Calculated properties

- V₂CsSbO₈ [P3̄, No. 147]: r2SCAN meta-GGA hole eff. mass (ab plane) 7.8 m0, c-axis hole effective mass 6.1 m0
- C₁₄H₁₇N₃O₂ [P1̄, No. 2]: r²SCAN+rVV10 effective electron mass at 10° to the ab-plane normal 12 m0, electron effective mass at 20° from the normal to the ac plane 16 m0